DFT results

Formula, Symmetry, System, Theory, Remark, Highest phonon wavenumber at q = 0 (without LO–TO splitting) [1/cm]
In5Al2P4As3, R3m, +2.4% biaxial strain in the (0001) plane, PBEsol, without LO-TO splitting, 423
rhombohedral Li2SnI6, "R-3, #148", -, PET-OMAD-S+D3(BJ) (machine-learned potential), without LO-TO splitting, 258